DFT results

BiY2O2 (space group I4/mmm), Sn at the Bi position, 1 in every 5 substituted by DFT (LDA) (remark: doubtful: it includes the strain energy of another functional's geometry) → substitution energy 0.7 eV
Be2CuGaTe4 (space group I-42m), Sb substituting for Te, 1 in 16 by PET-OMat-S (machine-learned potential) → substitution energy 1.0 eV
MoW4Nb (space group C2/m), Ta at the W position (next to 2 Mo, 1 Nb and 5 W), 1 in every 24 substituted by MACE-MPA-0 (machine-learned potential) → substitution energy -0.3 eV
pyrite-type PbO2 (space group Pa-3), Bi at the Pb position, 1 in every 16 substituted by vdW-DF-cx (remark: doubtful: it includes the strain energy of another functional's geometry) → substitution energy -0.8 eV